* monoclinic Mg2CdSe3(010) surface (space group Cc, #9): r2SCAN surface energy per unit area 0.46 J/m^2
* monoclinic CdSe2O5 (space group C2/c, #15): r²SCAN+rVV10 mass per unit volume 4.96 g/cc, decomposition energy (negative if stable) -2 meV atom⁻¹, cohesive energy per atom 3.64 eV atom⁻¹
* I4/mmm In(001) on Pnma IrSi(101): r²SCAN+rVV10 shortest nearest-neighbour distance across the interface 2.71 Å, Φ(In) − Φ(IrSi) -1.24 eV
* Si/Ge0.9375Sn0.0625 on Ge(001): HSE06+SOC conduction band step from Si to Ge0.9375Sn0.0625 0.732 eV, valence band step from Ge0.9375Sn0.0625 to Si -0.655 eV, computed Eg(Si) 0.469 eV, computed Eg(Ge0.9375Sn0.0625) 0.546 eV
* Fm-3m Pb(100) on Fd-3m Si(100): r²SCAN+rVV10 with HSE06 band edges (remark: this method failed a lab check: a barrier's change between two metals on one substrate) n-SBH 0.678 eV, p-SBH 0.437 eV [observed: Pb on Si: Schottky barrier for electrons 0.7 eV (film, (111) face, epitaxial Pb, Si(111)(7x7)-Pb interface structure), Schottky barrier for holes 0.54 eV (p-type)]
* cubic CuAu3(100)/tetragonal ZnAl2Te4(100) junction: r²SCAN+rVV10 (remark: this method failed a lab check: work of separation) ideal work of separation 1.23 J/m^2
* monoclinic Y2SiO5(11-1)/monoclinic Al2Ge2O7(100) heterostructure: r²SCAN+rVV10 with HSE06 band edges valence band step from Al2Ge2O7 to Y2SiO5 0.797 eV, conduction band step from Al2Ge2O7 to Y2SiO5 1.70 eV
* cubic Ge(110)/tetragonal ZnSnP2(110) heterostructure: r²SCAN+rVV10 with HSE06 band edges valence band step from ZnSnP2 to Ge 0.908 eV, conduction band step from ZnSnP2 to Ge -0.138 eV
* NbB2/InAs(110) contact: r²SCAN with HSE06 band edges (remark: this method failed a lab check: a barrier's change between two contacts on one III–V crystal; this method failed a lab check: a barrier's change between two nitrides or other such compounds on Si or Ge) n-SBH -0.627 eV, p-SBH 0.876 eV
* tetragonal IrO2(100)/tetragonal InGaP2(112) [zincblende (110)] junction: r²SCAN+rVV10 shortest nearest-neighbour distance across the interface 1.65 Å, dipole-induced potential shift at the interface 1.04 eV
* P21/m ZrS3(001) on R-3m GeSb2Te4(0001): r²SCAN+rVV10 ideal work of separation 0.285 J/m^2, shortest nearest-neighbour distance across the interface 3.75 Å, dipole-induced potential shift at the interface 0.0514 eV
* orthorhombic PtSi(101)/monoclinic ZrSe3(001): r²SCAN+rVV10 with HSE06 band edges (remark: this method failed a lab check: a barrier's change between two metals on one substrate) n-SBH 0.198 eV, p-SBH 0.748 eV
* tetragonal Ba2ZnN2(001)/orthorhombic PtGeSe(010) heterostructure: r²SCAN+rVV10 with HSE06 band edges valence band step from PtGeSe to Ba2ZnN2 0.395 eV, conduction band step from PtGeSe to Ba2ZnN2 0.682 eV
* tetragonal FeGe (space group P4/mmm, #123): r2SCAN maximum local magnetic moment 1.90 Bohr magnetons, magnetization 0.00 T, abs((N_↑ − N_↓)/(N_↑ + N_↓)) at EF 0.00 %, ferromagnetic stabilization energy relative to the lowest competing magnetic order -180 meV per magnetic atom [observed: FeGe (B20, P213): saturation moment per atom 0.5 μB (bulk, field-saturated helimagnet); FeGe (hexagonal, P6/mmm): ordered moment 1.67 μB (for Fe, 4.2 K)]
* cubic BaSnO3(100)/cubic BN(100) junction: r²SCAN+rVV10 ideal work of separation 2.65 J/m^2, shortest nearest-neighbour distance across the interface 1.37 Å, dipole-induced potential shift at the interface 0.140 eV
* F-43m BeTe(111)B on R-3c Al2O3(0001): r²SCAN+rVV10 ideal work of separation 1.81 J/m^2, shortest nearest-neighbour distance across the interface 1.63 Å, dipole-induced potential shift at the interface 0.894 eV
* rhombohedral As(0001)/cubic K2SiF6(111) junction: r²SCAN+rVV10 shortest nearest-neighbour distance across the interface 3.37 Å, dipole-induced potential shift at the interface 0.376 eV
* hexagonal PbI2(0001) [4H polytype]/cubic BP(110) heterostructure: r²SCAN+rVV10 with HSE06 band edges valence band step from BP to PbI2 -0.490 eV, conduction band step from BP to PbI2 -0.241 eV
* cubic Al(100)/tetragonal MgSiAs2(101): r²SCAN+rVV10 with HSE06 band edges (remark: this method failed a lab check: a barrier's change between two metals on one substrate) n-SBH 0.836 eV, p-SBH 0.920 eV
* orthorhombic Ag3PSe4(010)/tetragonal BaTe3(100) heterostructure: r²SCAN+rVV10 with HSE06 band edges valence band step from BaTe3 to Ag3PSe4 0.207 eV, conduction band step from BaTe3 to Ag3PSe4 0.152 eV
* junction between ZnCdSe (Zn fraction 0.1875) and Cd0.875Mg0.125S0.625Se0.375, strained to Zn0.125Cd0.875Se (001): HSE06+SOC conduction band step from Zn0.1875Cd0.8125Se to Cd0.875Mg0.125S0.625Se0.375 0.127 eV, valence band step from Cd0.875Mg0.125S0.625Se0.375 to Zn0.1875Cd0.8125Se 0.285 eV, computed Eg(Zn0.1875Cd0.8125Se) 1.48 eV, computed Eg(Cd0.875Mg0.125S0.625Se0.375) 1.89 eV
* SiC(110) [F-43m]/cubic SnTe(100) junction: r²SCAN+rVV10 ideal work of separation 1.51 J/m^2, shortest nearest-neighbour distance across the interface 2.30 Å, dipole-induced potential shift at the interface 1.08 eV
* CoSi/SiGe(110) contact: r2SCAN interface energy 1.68 J/m^2
* bilayer VRhTe4: r²SCAN+rVV10 (remark: this method failed a lab check: work of separation) W_sep 0.428 J/m^2
* tetragonal MgGeAs2(110)/cubic Li2S(110) junction, coincidence cell 2: r²SCAN+rVV10 ideal work of separation 1.08 J/m^2, shortest nearest-neighbour distance across the interface 2.45 Å, dipole-induced potential shift at the interface 1.18 eV
* orthorhombic BaGeO3(001)/orthorhombic PbZrO3(011) junction: r²SCAN+rVV10 ideal work of separation 1.16 J/m^2, shortest nearest-neighbour distance across the interface 2.08 Å, dipole-induced potential shift at the interface -1.17 eV
* orthorhombic NiGe(001)/cubic NdCd(100) junction: r²SCAN+rVV10 ideal work of separation 3.25 J/m^2, shortest nearest-neighbour distance across the interface 2.84 Å, Φ(NiGe) − Φ(NdCd) 1.74 eV
* cubic Ag(110)/orthorhombic AgCu2PS4(010): r²SCAN+rVV10 with HSE06 band edges (remark: this method failed a lab check: a barrier's change between two metals on one substrate) n-SBH 1.18 eV, p-SBH 1.31 eV
* cubic ZnGa2O4(110)/cubic Ge(110) heterostructure, coincidence cell 2: r²SCAN+rVV10 with HSE06 band edges valence band step from Ge to ZnGa2O4 -3.78 eV, conduction band step from Ge to ZnGa2O4 -0.0288 eV
* junction between β-(Al0.25Ga0.75)2O3 and β-Al0.75In0.5Ga0.75O3, strained to β-Ga2O3 (001): a dielectric-dependent hybrid+SOC conduction band step from β-(Al0.25Ga0.75)2O3 to β-Al0.75In0.5Ga0.75O3 -0.311 eV, computed Eg(β-(Al0.25Ga0.75)2O3) 5.39 eV, computed Eg(β-Al0.75In0.5Ga0.75O3) 4.99 eV
* rhombohedral CaSnO3(0001)/tetragonal La2Pd2O5(110) heterostructure: r²SCAN+rVV10 with HSE06 band edges valence band step from La2Pd2O5 to CaSnO3 -2.47 eV, conduction band step from La2Pd2O5 to CaSnO3 -0.528 eV
* Fm-3m GeTe(100) on R-3 CrCl3(0001): r²SCAN+rVV10 with HSE06 band edges valence band step from CrCl3 to GeTe 3.42 eV, conduction band step from CrCl3 to GeTe -0.214 eV